Computed values

the reaction Al(C2H5)(EtCp)* → Al(EtCp)* + C2H5* on Al/Ru-terminated RuAl(110); harmonic transition-state theory on RPBE//rev-vdW-DF2; log10 of the backward rate constant in site⁻¹ s⁻¹ at 300 °C and unit coverages: 2.5
reaction TiCpCl2* → TiCpCl* + Cl* on Si/Ti-terminated Ti5Si3(0001); harmonic transition-state theory on RPBE//rev-vdW-DF2 (remark: the program warned about an electronic state); log10 of the backward rate constant in site⁻¹ s⁻¹ at 300 °C and unit coverages: 6.0
the reaction SiH3CH3* → SiH2CH3* + H* on Si-terminated TaSi2(10-12) precovered with 3.9 N(CH3)2 per nm², 1.53 nm² cell; harmonic transition-state theory on RPBE//rev-vdW-DF2 (remark: the surface itself rearranges; the layer rearranges into a higher form than its reference, and a lower one may exist; getting through the layer probably has a higher barrier); log10 of the backward rate constant in site⁻¹ s⁻¹ at 300 °C and unit coverages: 5.9; base-10 logarithm of the reaction probability per incident gas molecule at 300 °C, if not blocked by the layer: -12.1
the reaction O3* → O2* + O* on Rh(111) precovered with 9.9 O per nm², 1.01 nm² cell; harmonic transition-state theory on r2SCAN+rVV10//rev-vdW-DF2 (remark: the same calculation in rev-vdW-DF2 missed its lab check on clean surfaces' barriers; the layer rearranges into a higher form than its reference, and a lower one may exist; the saddle has no imaginary mode on a rigid slab; the search may have missed a lower arrangement of the layer; the slab's lower magnetic state isn't used); log10 of the backward rate constant in site⁻¹ s⁻¹ at 300 °C and unit coverages: -5.8
reaction HCOOH* → HCO* + OH* on Ru(0001) precovered with 1.9 (MeCp) per nm², 1.59 nm² surface supercell; harmonic transition-state theory on RPBE//rev-vdW-DF2 (remark: an adsorbed state may be short-lived); log10 of the backward rate constant in site⁻¹ s⁻¹ at 300 °C and unit coverages: 4.6
the reaction IrCp(CO)2* + O* → Ir(CO)2* + cyclo[CH(O)CHCHCHCH]* on Ir(100); harmonic transition-state theory on r2SCAN+rVV10//rev-vdW-DF2 (remark: the same calculation in rev-vdW-DF2 missed its lab check on barriers; a much lower path may exist); log10 of the backward rate constant in site⁻¹ s⁻¹ at 300 °C and unit coverages: -0.2
reaction Mo(PF3)* → Mo* + PF3* on Mo/Si-terminated tetragonal MoSi2(110); harmonic transition-state theory on rev-vdW-DF2 (remark: this method missed its lab check on barriers; the saddle has no imaginary mode on a rigid slab); log10 of the backward rate constant in site⁻¹ s⁻¹ at 300 °C and unit coverages: 11.4
SiH₄* dissociation to SiH₃* and H* on the Ni/Si-terminated NiSi(111) surface at a preadsorbed CH₂CHCH₂ coverage of 1.7 nm⁻², 1.16 nm² surface supercell; harmonic transition-state theory on RPBE//rev-vdW-DF2; log10 of the backward rate constant in site⁻¹ s⁻¹ at 300 °C and unit coverages: 0.3; base-10 logarithm of the reaction probability per incident gas molecule at 300 °C, if not blocked by the layer: -6.2
the reaction Sc(Me-amd)Cp2* → ScCp2* + Me-amd* on Sc/Si-terminated ScSi(010) (axes c < a < b), Me-amd: N,N'-dimethylacetamidinate; harmonic transition-state theory on rev-vdW-DF2 (remark: this method missed its lab check on barriers); log10 of the backward rate constant in site⁻¹ s⁻¹ at 300 °C and unit coverages: 2.6; reactive sticking coefficient at 300 °C (log10): 0.0
HCHO* → HCO* + H* on Mo(110) precovered with 10.7 O/nm², 1.12 nm² surface supercell; harmonic transition-state theory on rev-vdW-DF2 (remark: this method missed its lab check on clean surfaces' barriers; the layer rearranges into a lower form than its reference; the layer has a lower arrangement that the search missed); log10 of the backward rate constant in site⁻¹ s⁻¹ at 300 °C and unit coverages: 4.1
reaction SiH3CH3* → CH3* + SiH3* on Si-terminated MnP-type RhSi(011) (axes b < a < c) precovered with 20.2 Rh per nm², 1.58 nm² surface supercell; harmonic transition-state theory on optB88-vdW//rev-vdW-DF2 (remark: the same calculation in rev-vdW-DF2 missed its lab check on clean surfaces' barriers; the path may rise further; only an estimate, as no saddle converged; further bonds break past the saddle); log10 of the backward rate constant in site⁻¹ s⁻¹ at 300 °C and unit coverages: -0.5; reactive sticking coefficient at 300 °C (log10): 0.0
surface step SiHI₃* → SiHI₂* + I* on the Ni termination of δ-Ni₂Si(100) (cell axes b < a < c) covered beforehand with 2.9 PF₃ per nm², 1.05 nm² surface supercell; harmonic transition-state theory on r2SCAN+rVV10//rev-vdW-DF2 (remark: the same calculation in rev-vdW-DF2 missed its lab check on clean surfaces' barriers; the layer rearranges into a higher form than its reference, and a lower one may exist); log10 of the backward rate constant in site⁻¹ s⁻¹ at 300 °C and unit coverages: 0.7; base-10 logarithm of the reaction probability per incident gas molecule at 300 °C, if not blocked by the layer: 0.0
the reaction Si2H6* → SiH3SiH2* + H* on Ru/Si-terminated CsCl-type RuSi(110) precovered with 2.1 tmm per nm², 0.97 nm² cell, tmm: trimethylenemethane; harmonic transition-state theory on RPBE//rev-vdW-DF2 (remark: a bond is so stretched that an adsorbate may be little more than its pieces); log10 of the backward rate constant in site⁻¹ s⁻¹ at 300 °C and unit coverages: 6.3
the reaction SiBr3N(CH3)2* → SiBr2N(CH3)2* + Br* on Si-terminated Mo5Si3(110); harmonic transition-state theory on RPBE//rev-vdW-DF2; log10 of the backward rate constant in site⁻¹ s⁻¹ at 300 °C and unit coverages: -0.8; reactive sticking coefficient at 300 °C (log10): -15.0
the reaction SiBrI3* → SiBrI2* + I* on Si-terminated HfSi(210) (axes b < c < a); harmonic transition-state theory on r2SCAN+rVV10//rev-vdW-DF2 (remark: the same calculation in rev-vdW-DF2 missed its lab check on barriers; it probably has a faster way to split; a reactant or product has no intact minimum); log10 of the backward rate constant in site⁻¹ s⁻¹ at 300 °C and unit coverages: 9.4
the reaction Al(CH3)3* + ZrI4* → Al(CH3)3I* + ZrI3* on Al-terminated D023-ZrAl3(110); harmonic transition-state theory on optB88-vdW//rev-vdW-DF2 (remark: the same calculation in rev-vdW-DF2 missed its lab check on barriers; an adsorbate has partly split; close to its periodic image, so may depend on the cell's size; the path's real top is probably higher; only an estimate, as no saddle converged); log10 of the backward rate constant in site⁻¹ s⁻¹ at 300 °C and unit coverages: -0.3